Compound & System & Theory & Remark & Energetically favored charge state with the Fermi level at the top of the valence band of amorphous InGaZnO$_{4}$ [e] & Stable charge state at the CBM of amorphous InGaZnO$_{4}$ [e] \\
\hline
N replacing O, with added F, close to the interface of the a-SiO$_{2}$/a-InGaZnO$_{4}$ heterostructure, model no. 2 & 6.4 Å from interface 1 on the amorphous InGaZnO$_{4}$ side & TASK & one site in one model; shallow levels aren't counted; a nearby site is lower; a lower state of another sort isn't counted; includes a wider rearrangement of the stack; its depth differs with its charge & 4 & -2 \\
Al on Ga's site near the interface of amorphous Al2O3 on amorphous InGaZnO4 & 2.2 Å into the amorphous InGaZnO4 from interface 1 & HISS & one site in one model; shallow levels aren't counted; includes a wider rearrangement of the stack & 2 & 0.00 \\
O-vacancy defect near the interface of an amorphous HfO$_{2}$ film on amorphous InGaZnO$_{4}$ & site in the amorphous InGaZnO$_{4}$ film, 2.0 Å off interface 2, bonds to 2 gallium, 1 indium and 1 zinc & TASK & one site in one model; shallow levels aren't counted; a nearby site is lower; a lower state of another sort isn't counted; a lower structure may be missing & 2 & 0.00 \\